{"formula": "RhBi2", "sg": "P-1", "case": "mobile holes (h⁺)", "xc": "r2SCAN+SOC", "remark": "The undoped crystal's own electrons and holes change the coefficient by 10 μV/K or more up to 10²¹ per cm³ at 300 K, up to 10²¹ at 600 K and up to 10²¹ at 900 K, and the second set's often at heavier doping and lower temperature too. Those values hang on the overlap, and on giving electrons and holes the same relaxation time. HSE06 gives these bands no gap", "thermopower at 600 K for a doping level of 1e+18 cm⁻³ [uV/K]": 4, "thermopower at 600 K for a doping level of 1e+19 cm⁻³ [uV/K]": 5, "thermopower at 600 K for a doping level of 1e+20 cm⁻³ [uV/K]": 8, "thermopower at 600 K for a doping level of 1e+21 cm⁻³ [uV/K]": 31}